Simulation summary

B2 VRu, under biaxial strain of +3% in the (110) plane by GGA-PBEsol -> density of states within about 0.2 eV of the Fermi level 1.759 states/eV per atom, mean Fermi velocity 2.812 10⁵ m/s, energy relative to the unstrained cell 27.48 meV/atom, mean in-plane stress, positive in tension 10.26 GPa
tetragonal V₂Te [I4/mmm] by HSE -> density of states within about 0.2 eV of the Fermi level 0.807 states/eV per atom, mean Fermi velocity 3.741 10⁵ m/s
rhombohedral SrMnF₆ [R3̄m] by PBEsol+SOC -> net magnetic moment 0.37 μB/atom
trigonal CdPbTeO₆ [P312] by MS0 -> formation energy -1.09 eV/atom
trigonal NaLiH₆PtO₆ [P3] by r²SCAN+D3(BJ) -> mean electron effective mass 1.30 m_e
rhombohedral BaTa₂As₂O₁₁ [R3̄m], under biaxial strain of -1.2% in the (112̄0) plane by r²SCAN (remark: without LO-TO splitting) -> highest zone-center phonon frequency 1077 cm-1
Zr2Si3C5 [I-4m2] by r²SCAN -> density of states within about 0.2 eV of the Fermi level 0.081 states/eV per atom
tetragonal Co₂NiAl₃ [P4/mmm] by HSE -> density of states within about 0.2 eV of the Fermi level 0.352 states/eV per atom